{"compound": "a-InGaZnO4 cooled at a rate of 270 × 10¹² K/s", "system": "In atom (bonded to 6 O; to 5 O without the defect; 2.87 Å from the defect) at interstitial H (charge -1; as a hydroxyl; nearest metals Ga at 2.5 Å, Zn at 2.6 Å, Zn at 2.7 Å, In at 2.7 Å and Zn at 2.8 Å)", "method": "r2SCAN meta-GGA", "remark": "not checked against measurements; a learned potential made the glass; it may ionize in a larger cell; metals trap two of the electrons, and in HSE06 such forms are almost never as stable as charge +1; includes a lasting rearrangement of the glass; without the cell's charged background, about 0.2 eV higher per unit of positive charge; with the core hole its sign may differ", "initial-state In 1s core-level shift (CLS) from the mean In binding energy in the defect-free film [eV]": -0.02, "initial-state contribution to the In 1s binding energy shift, referenced to the same atom with no defect present [eV]": -0.27}